According to PBEsol+D3(BJ), B1 Ga3 N4 (P63mc, No. 186) (remark: doubtful: it includes the strain energy of another functional's geometry) has an enthalpy of mixing ΔH_mix from the P63mc end members GaN and BN of 142.7 meV atom⁻¹.